formula; symmetry; case; functional; ¹¹⁵In nuclear quadrupole coupling constant [MHz]; local spin population from Voronoi analysis [electrons]
bixbyite In2O3; Ia-3; Cr incorporated on the In sublattice (CrIn), charge +1, spin 1, on the In site with 6 O at a mean 2.19 Å, about C2 symmetry, nucleus: In with 6 O at 2.11 to 2.26 Å, 3.83 Å from the atom with the most spin, mean of 2 alike; PBEsol on HSE06 geometries; -148; 0.000